Calculations on triclinic Cu4Mg4ScCa [#2] with DFT (PBEsol) (remark: doubtful: the cell and its end members may not have kept one structure) yield an energy of mixing from CaMg2Cu2 and ScMg2Cu2 in the C2/m structure of 36.55 meV/atom.